ZrRh (space group Cmcm); DFT-r2SCAN; nearest-neighbour bond length d(Zr–Rh): 2.69 Å
Ba3Zn2P4 (space group No. 12); r2SCAN+rVV10; P–P nearest-neighbor distance: 2.24 Å; nearest-neighbour bond length d(Zn–P): 2.47 Å; nearest-neighbour bond length d(Ba–P): 3.12 Å
La3O3S (space group No. 148); DFT-r2SCAN; nearest-neighbour bond length d(La–O): 2.41 Å; nearest-neighbour bond length d(La–S): 3.04 Å
Ti2SnO6 (space group No. 162); DFT-r2SCAN; nearest-neighbour bond length d(Ti–O): 1.95 Å; nearest-neighbour bond length d(Sn–O): 2.09 Å